Simulation summary

At the transition-state theory on optB88-vdW//r2SCAN+rVV10 level, the reaction Mo(NMe2)4 → Mo(NMe2)3* + NMe2* (Mo(NMe2)4 = tetrakis(dimethylamido)molybdenum) at a full inhibitor layer of aniline (bound by aniline → C6H6N* + ½ H2; 2.0 per nm²) on bare W(110) (1.48 nm² cell, gas at 10 Pa) (remark: not checked against measurements; a product has no bond to the surface, and might desorb; its electronic state is in doubt; the product can fall back, so it assumes a further step that takes 1 s; with estimated vibrations) shows a log10 of the net rate per site in s⁻¹, ignoring competing reactions (150 °C) of -19.6, a log10 of the net rate per site in s⁻¹, ignoring competing reactions (250 °C) of -17.7 and a log10 of the net rate per site in s⁻¹, ignoring competing reactions (350 °C) of -17.6. According to transition-state theory on rev-vdW-DF2//r2SCAN+rVV10, the reaction O-H* + Ti(OiPr)4 → O-Ti(OiPr)3* + iPrOH (first ligand exchange) on m-HfO2(-111) surface with mixed hydroxylation, 2.3 bridging and 2.3 terminal OH per nm² (1.31 nm² surface cell) (remark: r2SCAN+rVV10 missed its lab check on barriers) has a log10 of the rate constant of crossing the barrier in s⁻¹ (from the adsorbed state, 100 °C) of 4.5, a log10 of the rate constant of crossing the barrier in s⁻¹ (from the adsorbed state, 200 °C) of 6.2, a log10 of the rate constant of crossing the barrier in s⁻¹ (from the adsorbed state, 300 °C) of 7.4 and a log10 of the rate constant of crossing the barrier in s⁻¹ (from the adsorbed state, 400 °C) of 8.2. At the r2SCAN + Boltzmann transport with electron-phonon scattering level, L11 PtCu [R-3m, no. 166] (remark: this method missed its lab check) shows a phonon-limited resistivity at 295 K (along a) of 2.89 μΩ cm, a phonon-limited resistivity at 295 K (along c) of 4.68 μΩ cm, a phonon-limited resistivity at 295 K (from the conductivity's mean over directions) of 3.31 μΩ cm and an electron mean free path at 295 K, as ρλ over the phonon-limited resistivity of 26.3 nm. At the LAK on r2SCAN geometries level, an O atom (bonded to 1 In, 1 Ga and 2 Zn at 1.89 to 2.25 Å) in amorphous oxide with a metal composition of In:Ga:Zn = 2:1:3 (defect-free quenched configuration #1) (remark: such values missed their lab check; a learned potential made the glass) shows a quadrupole coupling C_Q of ¹⁷O of 3.27 MHz. According to r2SCAN+rVV10 on rescaled rev-vdW-DF2 geometries, one Ru atom replacing one Si atom 4.2 Å under the Si-terminated (10-12) face of TaSi2 (remark: the same calculation in rev-vdW-DF2 missed its lab check on pure metals) has a substitution energy (Ru taken from solid Ru, Si returned to solid Si) of 1.76 eV. At the B2GP-PLYP-D3(BJ)//ωB97X-D3(BJ) level, the gas-phase dissociative ionization e⁻ + TiMeF → TiMe + F⁺ + 2 e⁻ (remark: not checked against measurements) shows a thermochemical threshold energy at 0 K of 23.79 eV. At the r2SCAN level, P21/c ZrO2 with 6.25% of the cations replaced by Y, charge-balanced by O vacancies at 1.56% site concentration (0% biaxial strain relative to the polar phase's (001) plane, lowest-energy orientation for this phase, one Zr30Y2O63 SQS cell) (remark: not checked against measurements) shows an energy relative to the polar Pca21 film of -32.5 meV per formula unit. At the PBE0-D3(BJ)//ωB97X-D3(BJ) level, the reaction MoCl2(g) + e⁻ → MoCl(g) + Cl⁻(g) (remark: not checked against measurements) shows a thermochemical threshold energy at 0 K of 0.38 eV. At the HSE06 level, the complex formed by a missing Zn atom and a Cu substitutional on Zn (VZn–CuZn) in B4 zinc oxide (charge -1, spin 1, about Cs symmetry, nucleus: Zn with 4 O at 1.95 to 2.03 Å, 3.22 Å from the atom with the most spin, mean of 2 alike) shows a quadrupole coupling eQVzz/h of ⁶⁷Zn of 10.3 MHz, a field-gradient asymmetry η of 0.63, a net spin on the atom (in its Voronoi cell) of 0.004 electrons, a net s spin on the atom (in its PAW sphere) of -0.001 electrons and a net d spin on the atom (in its PAW sphere) of 0.006 electrons. At the ωB97X-D3(BJ) level, the gas-phase abstraction GeCl4 + CH3 → GeCl3 + CH3Cl shows a C-Cl distance (new bond in the second product) of 1.77 Å, a C-Cl Mayer bond order (new bond in the second product) of 0.97 and a Hirshfeld charge on the C in the second product of -0.08 e. According to PW6B95-D3(BJ)//ωB97X-D3(BJ), the gas-phase proton-transfer reaction SiH4 + HCl → SiH3Cl + H2 has a reaction enthalpy at 298 K of -76.1 kJ/mol. At the r2SCAN + SOC + Boltzmann transport with a constant mean free path level, 1T-rhodium ditelluride (r²SCAN geometry) (remark: not checked against measurements; without dispersion, so weakly bound layers or chains may lie too far apart) shows a transverse orbital magnetoresistance Δρ/ρ (averaged over three axes, with field times mean free path at 100 T nm) of 0.51 %, a transverse orbital magnetoresistance Δρ/ρ (averaged over three axes, with field times mean free path at 1000 T nm) of 21 %, a longitudinal orbital magnetoresistance Δρ/ρ (averaged over three axes, with field times mean free path at 100 T nm) of 0.46 % and a longitudinal orbital magnetoresistance Δρ/ρ (averaged over three axes, with field times mean free path at 1000 T nm) of 22 %.